Computed values

Within r2SCAN on r2SCAN+rVV10 geometries, a surface Ru atom (bonded to 2 H and 9 Ru; level with the adsorbate-free surface's top heavy atom; one of 3 alike) beside reacted 1,3-dimethylimidazol-2-ylidene (turned into C5H9N2 (with H from the slab, with no bond to the surface)) on Ru(0001), with a full layer of H in fcc hollows (coverage 0.99 per nm²) (remark: other products may be lower) is found to have a Bader atomic charge q(Ru) in the electronic ground state of 0.09 e and an atoms-in-molecules (AIM) charge on Ru with the core vacancy present and its charge counted of -0.22 e.

Within r2SCAN on r2SCAN+rVV10 geometries, a surface Ru atom (bonded to H, 6 Al and 4 Ru, and to C of the adsorbate; 0.1 Å above the adsorbate-free surface's top heavy atom) beside reacted SiMe3(OMe) (split into C3H9OSi (on Al and Ru) and CH3 (on Al and Ru)) on bare RuAl (110) substrate (surface concentration Γ = 1.00 nm⁻²) (remark: other products may be lower) is found to have a Bader atomic charge q(Ru) in the electronic ground state of -1.56 e and an atoms-in-molecules (AIM) charge on Ru with the core vacancy present and its charge counted of -1.43 e.